Simulation summary

formula  system  functional  remark  vertical optical ionization energy, hole to the valence band, initial charge state 0 [eV]
monoclinic HfO2  point defect Fe_{Hf}, N↑ − N↓ equivalent to 4 μB at q = 0 and 5 μB at q = -1  DD-r2SCAN  the spin is unsure; the host also self-traps holes; such values missed their lab check  2.07